First-principles data

Formula, Space group, Method, ΔH_f [eV atom⁻¹], expt.
HgPtK2, "Fm-3m, cubic", LDA, 0.06, -
Y2S3, R-3c, r2SCAN, -2.39, "Y2S3 (P21/m): formation enthalpy -1180 kJ/mol, or -2.446 eV/atom (298 K)"
Zn5Y, "P6/mmm, hexagonal", r2SCAN+rVV10, -0.35, -
ThIrSi, P4/nmm, r2SCAN, -0.95, -